DFT (r2SCAN) gives the complex formed by zinc on the gallium site and nitrogen on the arsenic site in zinc-blende gallium arsenide (net charge -1 e) (remark: such values missed their lab check; one k-point can split like atoms by about 0.3 eV) an As 3d ΔBE (initial state, defective minus perfect crystal, 3-atom average at 3.2 Å from the defect center) of -0.53 eV, an As 3d ΔBE (initial state, defective minus perfect crystal, 5-atom average at 4.0 Å from the defect center) of -0.21 eV and an As 3d ΔBE (initial state, defective minus perfect crystal, 3-atom average at 4.7 Å from the defect center) of -0.20 eV.